First-principles data

Within r²SCAN+rVV10, monoclinic (P21/c) Hf0.5Zr0.5O2 with Mg on 6.25% of the cation sites and Nb on 12.5% of the cation sites (stress-free, one quasi-random Hf13Zr13Nb4Mg2O64 cell) is found to have a Born effective charge Z* of Nb (average) of 6.09 e, a Born effective charge Z* of Hf (average) of 5.20 e, a Born effective charge Z* of Zr (average) of 5.30 e, a Born effective charge Z* of Mg (average) of 2.42 e and a Born effective charge Z* of O (average) of -2.59 e.